Calculated properties

We ran PBEsol on gallium at the mercury position (Ga_Hg) (next to 1 Se and 3 Te) in rhombohedral ordered HgSe₀.₅Te₀.₅ (#160) (1 in 14) and found that its cell parameter a is 4.466 Å, its c lattice constant is 21.89 Å, its mean dopant–neighbour distance over the 4 closest atoms is 2.597 Å and its volume change per atom is -0.809 %.
When orthorhombic In₄PAs₂Sb (#25) is calculated with PBEsol, the cell parameter a is 4.341 Å, the b-axis lattice constant is 8.717 Å and the c lattice constant is 6.127 Å.